{"compound": "F-terminated α-cristobalite SiO2(101) (4.9 F nm⁻²)", "system": "etch step (*O)SiF3 + H(g) → *OH + SiF3(g) (H• breaking the last Si-O back bond, from the O side; once the site has reacted with 2 HF), 1.63 nm² cell", "method": "transition-state theory on r²SCAN+rVV10", "remark": "this method missed its lab check on barriers; a lower path may exist; semilocal DFT tends to lower or remove radicals' barriers", "decadic logarithm of the barrier-crossing frequency per vacant site in s⁻¹ from the gas at 1 Torr and 25 °C": -20.6, "decadic logarithm of the barrier-crossing frequency per vacant site in s⁻¹ from the gas at 1 Torr and 250 °C": -9.5, "decadic logarithm of the barrier-crossing frequency per vacant site in s⁻¹ from the gas at 1 Torr and 600 °C": -3.6}
{"compound": "HF on an otherwise clean Co(0001) surface", "system": "coverage 1.19 per nm², intact", "method": "r²SCAN+rVV10", "shortest F-Co bond length between adsorbate and surface [Å]": 2.45, "largest change in d(F–H) from the free to the adsorbed molecule [Å]": 0.015}
{"compound": "Si–Cl bond scission in SiCl3-Cl by F⁻(aq)", "system": "3 further explicit waters, etchant at 1 mol/L, associative path", "method": "r²SCAN-D4/SMD//B3LYP-D4", "remark": "this method missed its lab check; rough, as its top isn't a saddle", "activation free energy at 25 °C (largest rise from the reactants or any earlier minimum) [kJ/mol]": 39.7, "log10 k (Eyring, per bond, k in s⁻¹, 25 °C, 1 M etchant)": 5.8}
{"compound": "SiH3(NMe2) adsorbed on bare wurtzite ZnO(10-10)", "system": "coverage 0.75 per nm², reacted: split into SiC2H8N (on O and Zn) and H (on Zn), 1 Si-H bond opened", "method": "r²SCAN+rVV10", "remark": "not checked against measurements; other products may be lower", "reactive adsorption energy from the gas (negative if exothermic) [eV]": -2.73}
{"compound": "cubic CaTl3", "space_group": "Pm-3m", "system": "r2SCAN structure", "method": "LAK", "ballistic conductance per unit area across the (001) plane [×10¹⁵ S/m²]": 0.719, "ballistic conductance per unit area across the (110) plane [×10¹⁵ S/m²]": 0.756, "ballistic conductance per unit area across the (111) plane [×10¹⁵ S/m²]": 0.753}
{"compound": "Ag-doped Cu Σ5 (310)[001] symmetric tilt grain boundary (fcc)", "system": "one solute atom per 0.81 nm²", "method": "DFT-r2SCAN", "remark": "only its sign was checked against measurements", "Rice-Wang strengthening energy per solute atom (positive = strengthening, negative = embrittling), solute left at its as-cleaved site [eV]": 0.09, "Δ(2γ_int), solute left at its as-cleaved site [J/m²]": 0.02}
{"compound": "2×1-reconstructed Si(001), otherwise H-terminated", "system": "reaction SiHCl3(g) → SiHCl2* + Cl* (dissociative adsorption) at the two atoms of one dimer (bare Ge and bare Ge), 2.36 nm² cell", "method": "transition-state theory on r²SCAN+rVV10", "remark": "this method missed its lab check on barriers", "log10 k (s⁻¹) for barrier crossing from the adsorbed state, 800 °C": 10.0, "log10 k (s⁻¹) for barrier crossing from the adsorbed state, 1000 °C": 10.3}
{"compound": "pristine Ru(0001)", "system": "bis(ethylcyclopentadienyl)ruthenium adsorbed on a full inhibitor layer of C6H6 (bound by C6H6 → C6H6*; 2.5 per nm²), 1.57 nm² cell, gas at 10 Pa", "method": "transition-state theory on rev-vdW-DF2//r²SCAN+rVV10", "remark": "not checked against measurements; with estimated vibrations", "lg θeq for molecular adsorption at 250 °C, with no reactions considered": -8.5}
{"compound": "InGaZnO4 in a low-density amorphous state at 5.53 g/cm³", "system": "O atom (bonded to 3 In and 1 Ga at 1.84 to 2.35 Å), defect-free, quenched sample 3", "method": "DFT-r2SCAN", "remark": "such values missed their lab check; a learned potential made the glass", "electric quadrupole coupling constant C_Q of the O-17 nucleus [MHz]": -3.52, "quadrupolar asymmetry parameter ηQ": 0.70}
{"compound": "cubic LiRhAl2", "space_group": "Fm-3m", "method": "LAK", "remark": "not checked against measurements", "total Fermi surface area, summed over both spins [Å⁻²]": 36.5, "Fermi velocity averaged over the Fermi surface [×10⁵ m/s]": 9.27, "N(EF) [states/(eV atom)]": 0.347}
{"compound": "tetragonal ZrO2", "system": "Bi_Zr defect", "method": "DFT-r2SCAN", "dNN(Bi–O) at q = +1 [Å]": 2.08, "Δr(Bi) from the lattice site, q = +1 [Å]": 0.00}
{"compound": "beta-Si3N4", "space_group": "P6_3/m", "system": "O_N-Al_Si complex, charge 0, on the N site with 3 Si at 1.73 Å, atom: N with 2 Si at 1.69 to 1.70 Å and 1 Al at 1.81 Å, 1.8 Å from the defect", "method": "DFT-r2SCAN", "ground-state q_Bader(N) [e]": -2.32, "Δq_Bader(N) relative to the pristine bulk [e]": -0.01}
{"compound": "reaction RhCp(CO)2(g) + 5/2 O3(g) → Rh(s) + 3/4 CpH(g) + CO2(g) + 9/4 CO(g) + 5/2 O2(g) + 1/4 H2O(g)", "method": "rev-vdW-DF2", "remark": "this method missed its lab check, putting depositions too far uphill", "E_elec(products) − E_elec(reactants) [eV]": -6.83, "ΔG at 200 °C with each gas at 1 bar [eV]": -9.13, "ΔG at 300 °C with each gas at 1 bar [eV]": -9.59, "ΔG at 400 °C with each gas at 1 bar [eV]": -10.04}
{"compound": "fluorinated monoclinic ZrO2(-111), with 18.0 F per nm²", "system": "reaction Zr* + 4 F* + 3 SiBr4(g) → Zr vacancy + ZrFBr3(g) + 3 SiFBr3(g) at a top Zr atom (originally bonded to already come out onto the surface, 6.4 Å from its site, and has 6 F), in a rebuilt form of the surface, 1.33 nm² cell", "method": "HSE06-D3(BJ)//r²SCAN+rVV10", "remark": "r2SCAN+rVV10 missed its lab check on which materials etch; the surface has many rebuilt forms, and lower ones may exist; the surface is metastable, as it has a lower form", "ΔE_overall per atom removed [eV]": 1.58}
{"compound": "rutile TiO2", "system": "V_O defect, charge 0, spin 1, about C1 symmetry, nucleus: Ti with 6 O at 2.00 to 2.03 Å, with the most spin", "method": "DD-PBE0 on HSE06 geometries", "Voronoi spin population of the atom [electrons]": 0.590}
{"compound": "gas-phase dissociative ionization e⁻ + YH(NHMe)2 → Y(NHMe)2 + H⁺ + 2 e⁻", "method": "ωB97M-V//ωB97X-D3(BJ)", "remark": "not checked against measurements", "0 K thermochemical threshold energy [eV]": 16.59}